r²SCAN+rVV10 gives a T-phase (P42/nmc) Hf₀.₅Zr₀.₅O₂ (112) film with 8 layers of metal ions and vacuum on both sides (indexed on a 3.6 × 3.6 × 5.2 Å cell, Hf and Zr in alternate planes, with 3 H2O taken up on each face per 37 Å² cell) (remark: the same calculation in HSE06 missed its lab check; it may have no barrier to the lower form; some molecules are loosely bound and turn easily; sensitive to the arrangement of H; only metastable; the k-mesh can miss a band edge) an ionisation energy (from the bulk band edge, mean of both faces) of 7.20 eV.
r²SCAN+rVV10//rev-vdW-DF2 gives the reaction AlCl3* → AlCl2* + Cl* on Mo(321) (remark: the same calculation in rev-vdW-DF2 missed its lab check; it probably has a faster way to split) an activation barrier from the adsorbed reactant of 0.13 eV and an energy of the transition state relative to the gas-phase reactant of -3.75 eV.
PBEsol + Boltzmann transport with a constant relaxation time predicts that LaTe₂ (lanthanum ditelluride) [Pma2] (r2SCAN structure, axes b < a < c) (remark: the same calculation in r2SCAN missed its lab check on Hall coefficients for a constant mean free path; without dispersion, so weakly bound layers or chains may lie too far apart; so anisotropic that a polycrystal's value can lie far from the mean) has an ordinary weak-field Hall coefficient at 295 K (negative if electron-like) (field along a) of -129 ×10⁻¹⁰ m³/C, an ordinary weak-field Hall coefficient at 295 K (negative if electron-like) (field along b) of -65.3 ×10⁻¹⁰ m³/C, an ordinary weak-field Hall coefficient at 295 K (negative if electron-like) (field along c) of 15.8 ×10⁻¹⁰ m³/C and an ordinary weak-field Hall coefficient at 295 K (negative if electron-like) (averaged over directions) of -59.5 ×10⁻¹⁰ m³/C.
B2GP-PLYP-D3(BJ)//ωB97X-D3(BJ) gives the gas-phase dissociative electron attachment e⁻ + AlBr3(OMe2) → AlBr2(OMe2) + Br⁻ (remark: not checked against measurements) a thermochemical threshold energy at 0 K of 1.30 eV.
DFT (PBEsol) gives Si diffusion in fcc Cu (bulk) (remark: the same calculation in r2SCAN missed its lab check) a migration barrier of the pair of substitutional Si and a vacancy on Cu sites of 0.73 eV.
r²SCAN+rVV10 predicts that polar Pca2₁ HfO₂ with cation-site fractions of 12.5% La and 12.5% Nb (stress-free, one quasi-random Hf24La4Nb4O64 cell, uniform polarization reversal with the polar and spacer layers swapping roles) (remark: this method missed its lab check; real films switch at far lower fields) has an intrinsic coercive field from the path's steepest slope (forward) of 5.2 MV/cm and an intrinsic coercive field from the path's steepest slope (backward) of 8.5 MV/cm.
LAK with a full core hole on r²SCAN geometries gives an O atom (neighbours Zn at 2.02 Å (which has 4 O), Zn at 2.05 Å (4 O), Zn at 2.11 Å (4 O), In at 2.13 Å (5 O); 2.62 Å from the defect) at an O vacancy (charge 0; the missing O was bonded to 2 In, 1 Ga and 1 Zn; nearest metals In at 1.7 Å, Zn at 1.9 Å, In at 2.5 Å, Ga at 2.6 Å and Zn at 3.5 Å) in a-InGaZnO (In:Ga:Zn = 4:2:3) (1 eV broadening, energy scale calibrated to ZnO's measured peak) (remark: such values missed their lab check; a learned potential made the glass; it may ionize in a larger cell) an onset of the O K-edge absorption (where the cross-section reaches 0.25 Mb) of 530.98 eV, a centroid of the O K-edge absorption (over 528 to 548 eV) of 538.33 eV, a peak energy of the O K-edge absorption (1st of 3 peaks) of 534.0 eV, a peak energy of the O K-edge absorption (2nd of 3 peaks) of 538.5 eV and a peak energy of the O K-edge absorption (3rd of 3 peaks) of 542.2 eV.
transition-state theory on rev-vdW-DF2//r²SCAN+rVV10 (no better than guessing on published processes) predicts that the initial uptake of AsH3 with no inhibitor on bare Si(100), with buckled dimers (p(2×2)) versus amorphous SiO2 with 4.1 OH per nm² (precursor at 10 Pa) (remark: this method missed its lab check on sticking probabilities; first steps on ideal surfaces, not a film's selectivity; one patch of a glass that a learned potential made; the limits are for a further step that takes 1 s or no time; the slab has a lower form; this approach missed its lab check on selectivity) has a lower limit of log10 of the uptake rate on bare Si over that on SiO2 (400 °C) of 14.4, a lower limit of log10 of the uptake rate on bare Si over that on SiO2 (500 °C) of 10.8, a lower limit of log10 of the uptake rate on bare Si over that on SiO2 (600 °C) of 8.1, a upper limit of log10 of the uptake rate on bare Si over that on SiO2 (400 °C) of 18.9, a upper limit of log10 of the uptake rate on bare Si over that on SiO2 (500 °C) of 16.7 and a upper limit of log10 of the uptake rate on bare Si over that on SiO2 (600 °C) of 14.9.
PBEsol on r²SCAN geometries gives Ti migration by the vacancy mechanism in Mo2N [I41/amd] (on Mo's site, paired with a vacancy of Mo, rich limits set by the pure elements or spontaneous vacancies, ignoring other compounds) (remark: the same calculation in r2SCAN missed its lab check; the host's order may not be its lowest; the perfect host can distort, which makes this less sure; may not be converged with the cell's size; a lower path may be missing; diffusion in real samples may be far faster) an activation energy of diffusion with equilibrium vacancies (Mo-rich) of 3.30 eV and an activation energy of diffusion with equilibrium vacancies (N-rich) of 3.01 eV.
r²SCAN+rVV10 gives the reaction HfCl4 → HfCl3* + Cl* at a full inhibitor layer of aniline (bound by aniline → C6H6N* + H*; 2.7 per nm²), less one molecule per cell, on bare NiSi(010), in the setting Pnma, whose b is the shortest axis (1.13 nm² cell) (remark: not checked against measurements; other bonds change too; the slab has a lower form) a transition-state energy (relative to the separated reactants) of -1.19 eV, an activation barrier (from the adsorbed state) of 0.18 eV, a shift of the transition-state energy by the inhibitor (inhibited less uninhibited surface, each at its best site) of 0.54 eV and a reaction energy (from the separated reactants to the adsorbed products) of -1.20 eV.
rev-vdW-DF2//r²SCAN+rVV10 gives the reaction OH* + phenol → OPh* + H2O on amorphous Al₂O₃ surface bearing 7.2 OH groups per nm² (1.11 nm² cell) (remark: r2SCAN+rVV10 missed its lab check on barriers; one patch of a glass that a learned potential made; the slab has a lower form) a transition-state energy (relative to the separated reactants) of -0.36 eV.
harmonic transition-state theory on RPBE//rev-vdW-DF2 gives the reaction CHNH* → HCN* + H* on Si-terminated tetragonal WSi2(112) (remark: the surface itself rearranges) a log10 of the backward rate constant in s⁻¹ (300 °C, per site at unit coverages) of 3.5.
CCSD(T)//PBE0-D3(BJ) predicts that the gas-phase reaction Rh(allyl)(CO)2 → Rh(allyl)(CO) + CO (remark: not checked against measurements) has a bond dissociation enthalpy at 298 K of 184.4 kJ/mol.
HSE06 ΔSCF on r²SCAN+rVV10 geometries predicts that a C atom (in C2H5; bonded to 3 H and C) of reacted AlEt3 (split into C4H10Al (on Si) and C2H5 (on Si)) on clean Si(100)-p(2×2) surface with asymmetric dimers (coverage 0.85 per nm²) (remark: not checked against measurements; other products may be lower) has a core-level C 1s binding-energy shift (relative to C bonded to 3 H and C in gaseous AlEt3) of -0.77 eV.
DFT (PBEsol) predicts that the band of the umbrella of CH3 bonded to N (2 modes per cell) at the reacting site after the step O-H* + O-Hf(NEtMe)3* → (O)2Hf(NEtMe)2* + HNEtMe (earlier: Hf(NEtMe)4 binds at O-H and loses NEtMe as HNEtMe) on amorphous SiO₂ slab bearing 4.1 OH per square nanometer of surface (1.5 nm² cell) (remark: not checked against measurements; one small patch, and a learned potential made the glass; the product may have lower forms) has an infrared intensity (per cell, field normal to the surface) of 7.5 km/mol.
ωB97X-D3(BJ) gives the reactant complex of the gas-phase ligand exchange Zn(CH3)2 + SiH3N(CH3)2 → Zn(N(CH3)2)(CH3) + SiH3CH3 (singlet) a Zn-C distance (bond that the reaction breaks) of 1.97 Å, a Zn-C Mayer bond order (bond that the reaction breaks) of 1.01, a Si-N distance (bond that the reaction breaks) of 1.75 Å, a Si-N Mayer bond order (bond that the reaction breaks) of 0.95, a Zn-N distance (bond that the reaction forms) of 2.35 Å and a Zn-N Mayer bond order (bond that the reaction forms) of 0.15.
HISS gives O vacancy close to the Ge(001)/GeO₂ interface (0.6 Å into the amorphous GeO2 from interface 1, total charge 0, reaction: Ge-Ge + HF → Ge-F + H-Ge) (remark: one path at one site in one model; the bonds that change differ from those named; may include a change elsewhere in the stack; the products have a lower arrangement; not checked against measurements) an energy of the final state relative to the neutral site alone and HF in the gas of -1.04 eV.
RPBE ΔSCF on r²SCAN+rVV10 geometries predicts that a Mo atom (bonded to 6 F) of intact adsorbed MoF6 on Co(0001) (clean surface) (coverage 1.19 per nm²) (remark: its lab check passed, but had no case like this; its calibration, in a metal, may not carry over; at best metastable, as a reacted form is lower; about the mean of a spin-split line; less sure for a transition metal in a compound) has a core-level Mo 3d5/2 binding energy (from the Fermi level, calibrated to one measured line) of 229.99 eV.
r2SCAN meta-GGA predicts that interstitial O in amorphous In-Ga oxide (In:Ga = 3:1) (at a site where it rests at charge 0 as a peroxide ion, with O bonded to In at 2.12 Å, In at 2.13 Å, In at 2.63 Å, and O bonded to In at 2.16 Å, In at 2.41 Å, In at 2.54 Å) (remark: a learned potential made the glass; not checked against measurements, and a related check on crystals missed; the RPA puts such levels lower in energy; one site in one model) has a transition level below conduction band (0/-2) of 0.42 eV.
r²SCAN+rVV10 predicts that Lu-doped wurtzite AlN with Lu on 16.7% of cation sites ((0001) film at +1% biaxial strain, one quasi-random Al40Lu8N48 cell, uniform polarization reversal through the layered hexagonal structure) has a volume per cation site (at the transition state) of 20.48 Å³, a c/a ratio (at the transition state) of 1.392 and a calculated band gap (at the transition state) of 2.58 eV.
ωB97M-V//r²SCAN+rVV10 predicts that AsH₃ on OH-terminated 4H-SiC(0001), all top-layer Si dangling bonds capped by OH (coverage 1.02 per nm², intact) (remark: not checked against measurements; an idealized termination) has an adsorption energy (negative if bound) of -0.23 eV.
r2SCAN meta-GGA gives a Cl_O center in m-zirconium oxide (charge +1, on the O site with 3 Zr at 2.05 to 2.16 Å) (remark: such values missed their lab check, which had only other elements) an initial-state Zr 3d binding-energy shift from the perfect crystal (mean over 2 atoms 2.4 Å from the defect's centre) of 0.24 eV, an initial-state Zr 3d binding-energy shift from the perfect crystal (one atom 2.6 Å from the defect's centre) of 0.40 eV, an initial-state Zr 3d binding-energy shift from the perfect crystal (one atom 3.1 Å from the defect's centre) of 0.19 eV, an initial-state Zr 3d binding-energy shift from the perfect crystal (one atom 3.3 Å from the defect's centre) of 0.22 eV and an initial-state Zr 3d binding-energy shift from the perfect crystal (one atom 3.5 Å from the defect's centre) of 0.27 eV.
PBEsol on r²SCAN geometries gives interstitial Al in amorphous CaMgSi₂O₆ (charge +1, Fermi level at mid-gap, mean over cells' lowest sites) (remark: not checked against measurements; a learned potential made the glass) a solution energy (against bulk Al) of -0.95 eV and a solution energy (against a free Al atom) of -4.76 eV.
LAK with a full core hole on r²SCAN geometries gives the mean spectrum of 8 random O atoms in a-InGaZnO (In:Ga:Zn = 1:3:6) (defect-free, quenched sample 4, 1 eV broadening, energy scale calibrated to ZnO's measured peak) (remark: such values missed their lab check; a learned potential made the glass) an onset of the O K-edge absorption (where the cross-section reaches 0.25 Mb) of 532.08 eV, a centroid of the O K-edge absorption (over 528 to 548 eV) of 538.53 eV and a peak energy of the O K-edge absorption (the only peak) of 535.4 eV.